Relaxed structures from a DFT study of an adlayer of acac on Al/Cu-terminated η2-CuAl(001) (axes b < c < a)

They can include metastable forms and reference structures, such as a clean host or a free molecule. Learned potentials proposed many of the starting structures, and made any amorphous part.

A slab (Al72C20Cu66H28O8), relaxed in rev-vdW-DF2 with the first 96 atoms held:
194
Lattice="12.7364 0 0 -3.9308 11.6078 0 0 0 32.5" pbc="T T F"
Al 2.988 1.012 6
Al 9.356 1.012 6
Cu 0.957 2.48 6.026
Cu 7.325 2.48 6.026
Al 1.677 4.881 6
Al 8.045 4.881 6
Cu -0.354 6.35 6.026
Cu 6.015 6.35 6.026
Al 0.367 8.75 6
Al 6.735 8.75 6
Cu -1.664 10.219 6.026
Cu 4.704 10.219 6.026
Al 0.236 0.08 6.053
Al 6.604 0.08 6.053
Al -1.074 3.949 6.053
Al 5.294 3.949 6.053
Al -2.385 7.819 6.053
Al 3.984 7.819 6.053
Cu 3.058 3.192 7.314
Cu 9.426 3.192 7.314
Cu 1.748 7.061 7.314
Cu 8.116 7.061 7.314
Cu 0.438 10.931 7.314
Cu 6.806 10.931 7.314
Cu 5.284 1.789 7.399
Cu 11.652 1.789 7.399
Cu 3.973 5.659 7.399
Cu 10.341 5.659 7.399
Cu 2.663 9.528 7.399
Cu 9.031 9.528 7.399
Al 0.909 2.464 8.638
Al 7.277 2.464 8.638
Al -0.401 6.334 8.638
Al 5.967 6.334 8.638
Al -1.711 10.203 8.638
Al 4.657 10.203 8.638
Al 3.487 1.181 8.86
Al 9.855 1.181 8.86
Al 2.177 5.05 8.86
Al 8.545 5.05 8.86
Al 0.866 8.919 8.86
Al 7.235 8.919 8.86
Al 4.754 3.767 9.083
Al 11.123 3.767 9.083
Al 3.444 7.636 9.083
Al 9.812 7.636 9.083
Al 2.134 11.505 9.083
Al 8.502 11.505 9.083
Cu 1.69 0.572 10.321
Cu 8.059 0.572 10.321
Cu 0.38 4.442 10.321
Cu 6.748 4.442 10.321
Cu -0.93 8.311 10.321
Cu 5.438 8.311 10.321
Cu 2.605 3.039 10.406
Cu 8.974 3.039 10.406
Cu 1.295 6.908 10.406
Cu 7.663 6.908 10.406
Cu -0.015 10.777 10.406
Cu 6.353 10.777 10.406
Al 3.986 1.35 11.72
Al 10.354 1.35 11.72
Al 0.37 2.282 11.668
Al 6.738 2.282 11.668
Cu 4.707 3.75 11.694
Cu 11.075 3.75 11.694
Al 2.676 5.219 11.72
Al 9.044 5.219 11.72
Al -0.941 6.151 11.668
Al 5.427 6.151 11.668
Cu 3.397 7.62 11.694
Cu 9.765 7.62 11.694
Al 1.366 9.088 11.72
Al 7.734 9.088 11.72
Al -2.251 10.02 11.668
Al 4.117 10.02 11.668
Cu 2.086 11.489 11.694
Cu 8.455 11.489 11.694
Cu 1.75 0.593 12.982
Cu 8.119 0.593 12.982
Cu 0.44 4.462 12.982
Cu 6.808 4.462 12.982
Cu -0.87 8.331 12.982
Cu 5.498 8.331 12.982
Cu 2.666 3.059 13.067
Cu 9.034 3.059 13.067
Cu 1.355 6.928 13.067
Cu 7.723 6.928 13.067
Cu 0.045 10.798 13.067
Cu 6.413 10.798 13.067
Al 4.659 3.734 14.305
Al 11.028 3.734 14.305
Al 3.349 7.604 14.305
Al 9.717 7.604 14.305
Al 2.039 11.473 14.305
Al 8.407 11.473 14.305
Al 0.842 2.431 14.54
Al 5.897 6.298 14.53
Al 7.275 2.461 14.611
Al -0.44 6.334 14.583
Al -1.732 10.191 14.597
Al 4.622 10.201 14.584
Al 3.437 1.19 14.725
Al 9.839 1.167 14.71
Al 2.158 5.015 14.723
Al 8.505 5.067 14.72
Al 0.856 8.912 14.689
Al 7.206 8.877 14.73
Cu 5.449 1.805 16.042
Cu 7.599 0.419 16.145
Cu 11.79 1.891 16.089
Cu -0.073 4.315 16.099
Cu 10.499 5.705 16.076
Cu 4.128 5.752 16.085
Cu -1.383 8.155 16.133
Cu 4.988 8.178 16.119
Cu 9.193 9.547 16.058
Cu 2.828 9.583 16.073
Cu 1.217 0.385 16.175
Cu 6.304 4.254 16.168
Al 4.009 3.501 17.106
Cu 0.723 8.872 17.14
Al 7.674 11.243 17.096
Cu 3.332 1.109 17.195
Cu 9.667 1.177 17.175
Cu 8.436 4.948 17.186
Cu 2.033 5.015 17.195
Al 6.494 6.495 17.226
Cu 7.089 8.871 17.213
Al 1.332 2.622 17.277
Al 2.756 7.43 17.44
Al 1.456 11.248 17.409
Al 10.498 3.56 17.532
Al 0.009 6.501 17.458
Al 9.213 7.403 17.467
Al -1.296 10.31 17.502
Al 4.977 10.336 17.529
Al 7.621 2.57 17.59
O 5.966 0.136 19.046
O -0.632 5.965 19.053
O 3.312 7.719 19.146
O 9.558 7.567 19.248
O -1.875 10.012 19.19
O 7.105 2.625 19.324
O 10.962 3.476 19.282
O 4.616 10.16 19.301
H 4.452 5.331 19.776
H 1.047 0.779 19.953
C 4.057 7.391 20.143
C -2.606 10.292 20.212
C 6.022 0.056 20.321
C -0.667 6.012 20.332
C 9.11 8.017 20.37
C 5.049 9.667 20.414
C 11.134 3.709 20.534
H 2.083 9.545 20.502
C 6.963 2.353 20.574
C 4.025 5.957 20.583
H 7.471 6.681 20.576
H -0.638 8.126 20.571
C 1.402 0.086 20.739
H 2.983 5.619 20.707
H 0.939 7.351 20.74
H 0.503 10.302 20.714
H 6.697 10.98 20.689
C 4.845 8.34 20.816
C 9.32 9.327 20.829
H 2.451 0.365 20.931
C -0.13 7.245 20.993
C 1.574 10.41 20.956
C 6.507 1.131 21.088
C -1.144 4.92 21.076
H 9.868 2.102 21.171
H 8.268 3.916 21.242
C 8.32 7.039 21.186
H 11.596 1.762 21.265
C 5.834 10.613 21.272
C 10.839 2.544 21.439
H 6.548 4.287 21.368
H 8.952 6.162 21.4
C 7.291 3.485 21.508
H 4.586 5.79 21.511
H 5.208 11.489 21.505
H 0.809 0.227 21.652
H 5.333 8.02 21.736
H 8.832 9.609 21.761
H 1.709 10.398 22.046
H -0.25 7.229 22.084
H 7.951 7.466 22.127
H 6.474 1.028 22.173
H -1.093 4.991 22.163
H 6.184 10.152 22.205
H 10.849 2.819 22.502
H 7.29 3.179 22.562

A slab (Al72C25Cu66H35O10), relaxed in rev-vdW-DF2 with the first 96 atoms held:
208
Lattice="12.7364 0 0 -3.9308 11.6078 0 0 0 32.5" pbc="T T F"
Al 2.988 1.012 6
Al 9.356 1.012 6
Cu 0.957 2.48 6.026
Cu 7.325 2.48 6.026
Al 1.677 4.881 6
Al 8.045 4.881 6
Cu -0.354 6.35 6.026
Cu 6.015 6.35 6.026
Al 0.367 8.75 6
Al 6.735 8.75 6
Cu -1.664 10.219 6.026
Cu 4.704 10.219 6.026
Al 0.236 0.08 6.053
Al 6.604 0.08 6.053
Al -1.074 3.949 6.053
Al 5.294 3.949 6.053
Al -2.385 7.819 6.053
Al 3.984 7.819 6.053
Cu 3.058 3.192 7.314
Cu 9.426 3.192 7.314
Cu 1.748 7.061 7.314
Cu 8.116 7.061 7.314
Cu 0.438 10.931 7.314
Cu 6.806 10.931 7.314
Cu 5.284 1.789 7.399
Cu 11.652 1.789 7.399
Cu 3.973 5.659 7.399
Cu 10.341 5.659 7.399
Cu 2.663 9.528 7.399
Cu 9.031 9.528 7.399
Al 0.909 2.464 8.638
Al 7.277 2.464 8.638
Al -0.401 6.334 8.638
Al 5.967 6.334 8.638
Al -1.711 10.203 8.638
Al 4.657 10.203 8.638
Al 3.487 1.181 8.86
Al 9.855 1.181 8.86
Al 2.177 5.05 8.86
Al 8.545 5.05 8.86
Al 0.866 8.919 8.86
Al 7.235 8.919 8.86
Al 4.754 3.767 9.083
Al 11.123 3.767 9.083
Al 3.444 7.636 9.083
Al 9.812 7.636 9.083
Al 2.134 11.505 9.083
Al 8.502 11.505 9.083
Cu 1.69 0.572 10.321
Cu 8.059 0.572 10.321
Cu 0.38 4.442 10.321
Cu 6.748 4.442 10.321
Cu -0.93 8.311 10.321
Cu 5.438 8.311 10.321
Cu 2.605 3.039 10.406
Cu 8.974 3.039 10.406
Cu 1.295 6.908 10.406
Cu 7.663 6.908 10.406
Cu -0.015 10.777 10.406
Cu 6.353 10.777 10.406
Al 3.986 1.35 11.72
Al 10.354 1.35 11.72
Al 0.37 2.282 11.668
Al 6.738 2.282 11.668
Cu 4.707 3.75 11.694
Cu 11.075 3.75 11.694
Al 2.676 5.219 11.72
Al 9.044 5.219 11.72
Al -0.941 6.151 11.668
Al 5.427 6.151 11.668
Cu 3.397 7.62 11.694
Cu 9.765 7.62 11.694
Al 1.366 9.088 11.72
Al 7.734 9.088 11.72
Al -2.251 10.02 11.668
Al 4.117 10.02 11.668
Cu 2.086 11.489 11.694
Cu 8.455 11.489 11.694
Cu 1.75 0.593 12.982
Cu 8.119 0.593 12.982
Cu 0.44 4.462 12.982
Cu 6.808 4.462 12.982
Cu -0.87 8.331 12.982
Cu 5.498 8.331 12.982
Cu 2.666 3.059 13.067
Cu 9.034 3.059 13.067
Cu 1.355 6.928 13.067
Cu 7.723 6.928 13.067
Cu 0.045 10.798 13.067
Cu 6.413 10.798 13.067
Al 4.659 3.734 14.305
Al 11.028 3.734 14.305
Al 3.349 7.604 14.305
Al 9.717 7.604 14.305
Al 2.039 11.473 14.305
Al 8.407 11.473 14.305
Al 7.194 2.447 14.506
Al 0.866 2.428 14.562
Al -0.425 6.336 14.596
Al 5.928 6.329 14.567
Al -1.73 10.189 14.61
Al 4.613 10.175 14.567
Al 3.464 1.168 14.716
Al 9.835 1.201 14.701
Al 2.157 5.039 14.707
Al 8.526 5.017 14.697
Al 0.846 8.905 14.726
Al 7.227 8.915 14.701
Cu 7.64 0.41 16.058
Cu 5.471 1.792 16.076
Cu 11.832 1.843 16.083
Cu -0.046 4.309 16.091
Cu 6.281 4.296 16.119
Cu 10.487 5.734 16.053
Cu 4.121 5.774 16.055
Cu 5 8.17 16.126
Cu 2.819 9.568 16.082
Cu 9.203 9.587 16.093
Cu 1.237 0.396 16.172
Cu -1.359 8.152 16.161
Al 3.93 3.494 17.042
Cu 9.782 1.082 17.149
Cu 8.415 5.004 17.145
Cu 3.358 1.087 17.178
Al 7.815 2.617 17.173
Cu 2.036 5.1 17.186
Cu 0.766 8.861 17.221
Cu 7.129 8.912 17.163
Al 1.279 2.631 17.41
Al 10.511 3.572 17.428
Al 6.424 6.501 17.394
Al 5.121 10.332 17.374
Al -0.037 6.454 17.525
Al 9.159 7.424 17.51
Al -1.285 10.323 17.516
Al 2.863 7.459 17.642
Al 1.552 11.299 17.569
Al 7.949 11.317 17.641
O 4.121 10.459 18.881
O -0.834 5.723 19.014
O 5.585 6.413 18.989
O 0.729 2.376 19.107
O -1.969 9.685 19.077
O 10.509 3.31 19.21
O 5.738 0.284 19.302
O 9.228 7.337 19.313
O 3.152 7.749 19.465
O 8.266 11.417 19.463
H 5.696 3.664 19.609
C 5.277 5.714 20.027
H 3.075 3.213 20.073
H 7.111 4.599 20.08
H 6.375 10.256 20.235
C 4.287 10.488 20.155
C 1.254 2.121 20.261
C 6.042 4.458 20.3
C -0.621 5.543 20.277
C -1.602 9.402 20.287
H 0.461 9.892 20.305
H 5.498 8.74 20.362
C 6.215 0.309 20.498
C 10.748 3.465 20.463
H 1.385 6.097 20.591
C 3.429 7.267 20.631
H 0.263 7.459 20.585
C 9.557 7.482 20.551
C 8.805 11.582 20.625
C 5.488 9.791 20.693
H -0.608 11.249 20.673
C 2.247 3.105 20.797
H 1.78 4.097 20.871
C 4.27 6.165 20.885
C 0.384 6.423 20.927
C -0.457 10.174 20.854
C 0.894 0.997 20.995
H 10.4 1.421 20.966
H 4.684 1.735 20.992
C -1.225 4.505 21.002
C -2.226 8.392 21.025
C 3.407 11.215 20.959
H 8.911 5.552 21.221
C 10.127 2.418 21.345
H 9.028 2.485 21.27
H 5.9 4.112 21.332
H 8.157 9.649 21.355
C 5.473 1.168 21.495
C 8.803 6.608 21.514
H 7.728 6.856 21.462
H 2.007 8.621 21.544
C 8.377 10.653 21.735
H 2.644 2.813 21.779
C 2.845 7.977 21.83
H 5.561 9.845 21.787
H 4.207 5.709 21.875
H -0.312 9.983 21.927
H 1.306 0.922 22.003
H 6.164 1.863 21.997
H 0.342 6.376 22.023
H 3.627 11.281 22.026
H -1.046 4.485 22.077
H -1.961 8.317 22.081
H 7.467 11.053 22.213
H 5.019 0.542 22.28
H 3.619 8.609 22.293
H 10.429 2.517 22.396
H 9.15 6.732 22.549
H -3.583 10.584 22.507
H 2.526 7.254 22.594

A slab (Al72C25Cu66H35O10), relaxed in rev-vdW-DF2 with the first 96 atoms held:
208
Lattice="12.7364 0 0 -3.9308 11.6078 0 0 0 32.5" pbc="T T F"
Al 2.988 1.012 6
Al 9.356 1.012 6
Cu 0.957 2.48 6.026
Cu 7.325 2.48 6.026
Al 1.677 4.881 6
Al 8.045 4.881 6
Cu -0.354 6.35 6.026
Cu 6.015 6.35 6.026
Al 0.367 8.75 6
Al 6.735 8.75 6
Cu -1.664 10.219 6.026
Cu 4.704 10.219 6.026
Al 0.236 0.08 6.053
Al 6.604 0.08 6.053
Al -1.074 3.949 6.053
Al 5.294 3.949 6.053
Al -2.385 7.819 6.053
Al 3.984 7.819 6.053
Cu 3.058 3.192 7.314
Cu 9.426 3.192 7.314
Cu 1.748 7.061 7.314
Cu 8.116 7.061 7.314
Cu 0.438 10.931 7.314
Cu 6.806 10.931 7.314
Cu 5.284 1.789 7.399
Cu 11.652 1.789 7.399
Cu 3.973 5.659 7.399
Cu 10.341 5.659 7.399
Cu 2.663 9.528 7.399
Cu 9.031 9.528 7.399
Al 0.909 2.464 8.638
Al 7.277 2.464 8.638
Al -0.401 6.334 8.638
Al 5.967 6.334 8.638
Al -1.711 10.203 8.638
Al 4.657 10.203 8.638
Al 3.487 1.181 8.86
Al 9.855 1.181 8.86
Al 2.177 5.05 8.86
Al 8.545 5.05 8.86
Al 0.866 8.919 8.86
Al 7.235 8.919 8.86
Al 4.754 3.767 9.083
Al 11.123 3.767 9.083
Al 3.444 7.636 9.083
Al 9.812 7.636 9.083
Al 2.134 11.505 9.083
Al 8.502 11.505 9.083
Cu 1.69 0.572 10.321
Cu 8.059 0.572 10.321
Cu 0.38 4.442 10.321
Cu 6.748 4.442 10.321
Cu -0.93 8.311 10.321
Cu 5.438 8.311 10.321
Cu 2.605 3.039 10.406
Cu 8.974 3.039 10.406
Cu 1.295 6.908 10.406
Cu 7.663 6.908 10.406
Cu -0.015 10.777 10.406
Cu 6.353 10.777 10.406
Al 3.986 1.35 11.72
Al 10.354 1.35 11.72
Al 0.37 2.282 11.668
Al 6.738 2.282 11.668
Cu 4.707 3.75 11.694
Cu 11.075 3.75 11.694
Al 2.676 5.219 11.72
Al 9.044 5.219 11.72
Al -0.941 6.151 11.668
Al 5.427 6.151 11.668
Cu 3.397 7.62 11.694
Cu 9.765 7.62 11.694
Al 1.366 9.088 11.72
Al 7.734 9.088 11.72
Al -2.251 10.02 11.668
Al 4.117 10.02 11.668
Cu 2.086 11.489 11.694
Cu 8.455 11.489 11.694
Cu 1.75 0.593 12.982
Cu 8.119 0.593 12.982
Cu 0.44 4.462 12.982
Cu 6.808 4.462 12.982
Cu -0.87 8.331 12.982
Cu 5.498 8.331 12.982
Cu 2.666 3.059 13.067
Cu 9.034 3.059 13.067
Cu 1.355 6.928 13.067
Cu 7.723 6.928 13.067
Cu 0.045 10.798 13.067
Cu 6.413 10.798 13.067
Al 4.659 3.734 14.305
Al 11.028 3.734 14.305
Al 3.349 7.604 14.305
Al 9.717 7.604 14.305
Al 2.039 11.473 14.305
Al 8.407 11.473 14.305
Al 7.19 2.442 14.505
Al 0.87 2.447 14.576
Al -0.404 6.342 14.644
Al 5.973 6.345 14.618
Al -1.735 10.171 14.604
Al 4.662 10.194 14.62
Al 3.466 1.163 14.689
Al 9.808 1.194 14.716
Al 2.145 5.032 14.69
Al 8.525 5.01 14.724
Al 0.843 8.907 14.696
Al 7.211 8.913 14.729
Cu 5.454 1.824 16.049
Cu 11.802 1.82 16.048
Cu 4.111 5.742 16.008
Cu 1.253 0.401 16.107
Cu 7.608 0.38 16.117
Cu -0.096 4.281 16.142
Cu 10.489 5.736 16.106
Cu 4.996 8.174 16.145
Cu 2.817 9.575 16.057
Cu 9.174 9.587 16.1
Cu 6.259 4.316 16.161
Cu -1.413 8.146 16.173
Al 3.905 3.511 17.045
Cu 3.33 1.123 17.138
Cu 1.957 5.065 17.133
Cu 0.686 8.812 17.147
Cu 9.715 1.028 17.184
Al 7.81 2.636 17.157
Cu 8.367 5.06 17.183
Cu 7.051 8.886 17.224
Al 10.465 3.507 17.34
Al 2.719 7.42 17.313
Al 1.41 11.239 17.338
Al 1.247 2.565 17.491
Al 9.111 7.431 17.476
Al 7.876 11.291 17.469
Al 6.259 6.451 17.63
Al -1.319 10.325 17.554
Al -0.14 6.411 17.706
Al 4.962 10.292 17.683
O 3.627 7.316 18.879
O 12.571 0.384 18.997
O 10.989 3.777 19.046
O 2.175 11.313 18.979
O 9.75 7.988 19.083
O 1.226 2.802 19.27
O 5.902 5.851 19.341
O -1.46 10.34 19.342
H 5.945 2.463 19.548
O -0.449 6.292 19.525
O 4.626 10.024 19.493
C 6.398 0.428 20.005
H 4.544 1.508 20.03
H 8.549 3.098 20.081
C 3.448 7.33 20.147
C 10.49 3.953 20.223
H 1.364 7.615 20.212
C 12.39 0.501 20.268
C 5.61 1.675 20.252
C 9.439 8.216 20.316
H 2.28 9.109 20.272
H 7.372 7.741 20.425
H 9.803 1.948 20.513
C 1.016 2.577 20.52
C 5.417 5.864 20.535
H 7.546 10.188 20.463
C -1.724 10.142 20.589
C 9.461 2.976 20.696
C -0.953 6.054 20.694
H 8.447 6.356 20.663
C 2.263 8.076 20.652
C 4.335 10.521 20.651
H 6.467 11.57 20.682
C 7.404 0.003 20.881
C 8.318 7.423 20.903
C 7.48 11.191 20.907
C 0.268 1.512 21.025
C 10.896 5.016 21.027
C 4.31 6.603 20.976
H 6.949 4.452 21.079
H 1.415 4.594 21.096
C -2.643 9.201 21.068
H 2.85 0.449 21.302
H 5.742 2.042 21.278
H 2.759 3.484 21.365
C 1.661 3.577 21.44
H 0.136 10.77 21.434
H -0.354 7.958 21.528
C -0.94 10.993 21.549
C 6.125 4.997 21.551
H 5.755 9.183 21.588
H 2.184 8.074 21.747
H 9.207 3.109 21.757
C -0.487 6.917 21.841
H 7.449 0.474 21.865
C 4.919 9.835 21.863
H 5.421 4.278 21.998
H 10.512 5.029 22.048
H 4.083 6.565 22.042
H 8.234 7.561 21.991
H 7.6 11.136 21.997
H 0.117 1.48 22.105
H -2.859 9.229 22.138
H 0.481 6.54 22.213
H 4.145 9.213 22.34
H 6.523 5.612 22.374
H 1.357 3.448 22.487
H 5.242 10.571 22.613
H -1.233 10.821 22.593
H -1.203 6.88 22.672

A slab (Al72C25Cu66H35O10), relaxed in rev-vdW-DF2 with the first 96 atoms held:
208
Lattice="12.7364 0 0 -3.9308 11.6078 0 0 0 32.5" pbc="T T F"
Al 2.988 1.012 6
Al 9.356 1.012 6
Cu 0.957 2.48 6.026
Cu 7.325 2.48 6.026
Al 1.677 4.881 6
Al 8.045 4.881 6
Cu -0.354 6.35 6.026
Cu 6.015 6.35 6.026
Al 0.367 8.75 6
Al 6.735 8.75 6
Cu -1.664 10.219 6.026
Cu 4.704 10.219 6.026
Al 0.236 0.08 6.053
Al 6.604 0.08 6.053
Al -1.074 3.949 6.053
Al 5.294 3.949 6.053
Al -2.385 7.819 6.053
Al 3.984 7.819 6.053
Cu 3.058 3.192 7.314
Cu 9.426 3.192 7.314
Cu 1.748 7.061 7.314
Cu 8.116 7.061 7.314
Cu 0.438 10.931 7.314
Cu 6.806 10.931 7.314
Cu 5.284 1.789 7.399
Cu 11.652 1.789 7.399
Cu 3.973 5.659 7.399
Cu 10.341 5.659 7.399
Cu 2.663 9.528 7.399
Cu 9.031 9.528 7.399
Al 0.909 2.464 8.638
Al 7.277 2.464 8.638
Al -0.401 6.334 8.638
Al 5.967 6.334 8.638
Al -1.711 10.203 8.638
Al 4.657 10.203 8.638
Al 3.487 1.181 8.86
Al 9.855 1.181 8.86
Al 2.177 5.05 8.86
Al 8.545 5.05 8.86
Al 0.866 8.919 8.86
Al 7.235 8.919 8.86
Al 4.754 3.767 9.083
Al 11.123 3.767 9.083
Al 3.444 7.636 9.083
Al 9.812 7.636 9.083
Al 2.134 11.505 9.083
Al 8.502 11.505 9.083
Cu 1.69 0.572 10.321
Cu 8.059 0.572 10.321
Cu 0.38 4.442 10.321
Cu 6.748 4.442 10.321
Cu -0.93 8.311 10.321
Cu 5.438 8.311 10.321
Cu 2.605 3.039 10.406
Cu 8.974 3.039 10.406
Cu 1.295 6.908 10.406
Cu 7.663 6.908 10.406
Cu -0.015 10.777 10.406
Cu 6.353 10.777 10.406
Al 3.986 1.35 11.72
Al 10.354 1.35 11.72
Al 0.37 2.282 11.668
Al 6.738 2.282 11.668
Cu 4.707 3.75 11.694
Cu 11.075 3.75 11.694
Al 2.676 5.219 11.72
Al 9.044 5.219 11.72
Al -0.941 6.151 11.668
Al 5.427 6.151 11.668
Cu 3.397 7.62 11.694
Cu 9.765 7.62 11.694
Al 1.366 9.088 11.72
Al 7.734 9.088 11.72
Al -2.251 10.02 11.668
Al 4.117 10.02 11.668
Cu 2.086 11.489 11.694
Cu 8.455 11.489 11.694
Cu 1.75 0.593 12.982
Cu 8.119 0.593 12.982
Cu 0.44 4.462 12.982
Cu 6.808 4.462 12.982
Cu -0.87 8.331 12.982
Cu 5.498 8.331 12.982
Cu 2.666 3.059 13.067
Cu 9.034 3.059 13.067
Cu 1.355 6.928 13.067
Cu 7.723 6.928 13.067
Cu 0.045 10.798 13.067
Cu 6.413 10.798 13.067
Al 4.659 3.734 14.305
Al 11.028 3.734 14.305
Al 3.349 7.604 14.305
Al 9.717 7.604 14.305
Al 2.039 11.473 14.305
Al 8.407 11.473 14.305
Al -1.789 10.167 14.508
Al 0.89 2.468 14.576
Al 7.234 2.481 14.632
Al -0.387 6.334 14.627
Al 5.943 6.296 14.613
Al 4.633 10.206 14.6
Al 3.478 1.139 14.73
Al 9.845 1.191 14.656
Al 2.17 5.031 14.68
Al 8.508 5.04 14.702
Al 0.822 8.937 14.718
Al 7.21 8.908 14.705
Cu 11.839 1.836 16.041
Cu 10.496 5.679 16.027
Cu 1.255 0.445 16.081
Cu 7.604 0.418 16.132
Cu 5.434 1.849 16.146
Cu -0.11 4.28 16.128
Cu 4.105 5.719 16.077
Cu 5.002 8.161 16.111
Cu 2.815 9.578 16.067
Cu 9.191 9.6 16.055
Cu -1.402 8.133 16.159
Cu 6.224 4.256 16.28
Cu 9.774 1.058 17.072
Cu 1.888 5.143 17.109
Al 8.992 7.327 17.071
Cu 3.31 1.226 17.201
Cu 8.386 4.92 17.151
Cu 0.731 8.812 17.182
Cu 7.089 8.877 17.178
Al -1.16 10.407 17.164
Al 10.466 3.486 17.36
Al 2.789 7.428 17.439
Al 7.868 11.267 17.4
Al 1.221 2.624 17.525
Al 3.874 3.667 17.512
Al 5.075 10.325 17.488
Al 1.501 11.27 17.475
Al 7.809 2.506 17.564
Al -0.176 6.45 17.624
Al 6.314 6.459 17.551
H 5.61 2.563 18.765
O 12.466 0.103 19.031
O 11.002 3.969 19.014
O 3.644 7.408 19.03
O 4.305 10.357 19.108
O 1.731 11.3 19.248
O 0.878 2.636 19.325
O 6.164 6.345 19.34
O 7.865 2.142 19.426
O 3.832 4.071 19.386
O -0.752 6.571 19.353
H -2.659 9.434 19.581
C 5.734 2.866 19.812
C -3.427 11.38 20.007
C 6.982 2.529 20.306
C 4.709 3.687 20.261
C 10.985 3.914 20.29
C 3.643 7.498 20.308
H 8.454 9.441 20.273
C -3.298 9.928 20.339
C 4.358 10.626 20.367
C 1.161 2.128 20.473
H 9.776 2.181 20.474
C 6.036 6.855 20.524
H 1.739 8.458 20.472
C 1.946 11.231 20.517
H 6.324 11.412 20.537
C -1.095 6.311 20.566
H 11.497 1.887 20.677
C 1.153 0.753 20.767
H 6.212 9.668 20.822
C 10.69 2.593 20.925
H 1.752 6.732 20.867
H 8.092 7.324 20.863
C 4.841 7.362 21.036
C 2.321 7.674 20.983
H -0.693 8.373 21.028
C 5.709 10.63 21.013
H 4.22 0.842 21.102
H 1.888 4.02 21.142
C -1.511 5.066 21.056
C 3.195 10.944 21.084
H -0.021 10.717 21.176
H -2.855 9.771 21.331
H 7.619 5.739 21.449
C 7.277 6.784 21.372
C 0.744 11.486 21.382
C -1.015 7.462 21.544
C 1.443 3.114 21.569
H 1.6 0.442 21.712
C 7.43 2.629 21.732
C 4.565 4.171 21.676
H 3.776 4.925 21.746
H 7.994 3.566 21.889
H 8.107 1.798 21.961
H 10.588 2.66 22.017
H 0.492 3.404 22.045
H 5.502 4.614 22.035
H -1.996 7.634 22.014
H -1.655 4.99 22.136
H 4.815 7.609 22.099
H 2.417 7.913 22.05
H 5.659 10.812 22.096
H 3.278 11.019 22.17
H 2.089 2.687 22.348
H 4.322 3.327 22.343
H 6.586 2.606 22.43
H -0.304 7.236 22.354
H 7.13 7.202 22.378
H 0.986 11.477 22.454
